Crystal  System  Theory  Dipole moment [D]
gaseous Mo(NH2)3Cl  -  ωB97X-D3(BJ)  3.65
gaseous Rh(acac)(NH2)2(cod)  acac: acetylacetonate, cod: 1,5-cyclooctadiene  ωB97X-D3(BJ)  3.93
gaseous RuCl2F2  -  ωB97X-D3(BJ)  0.35
gaseous InI3  -  ωB97X-D3(BJ)  0.01